With band alignment in G0W0 (on r2SCAN's bands), we obtain for a tetragonal AlGeAsO6(100) slab in No. 102 a G0W0 ionization potential of 10.19 eV and an E_vac − E_CBM (G0W0, most stable face) of 5.33 eV.
With r2SCAN, we obtain for a monoclinic Cu27Pb2Sn24Bi4(001) slab in No. 12 (slab: large) a r²SCAN adsorption energy of H of 0.45 eV.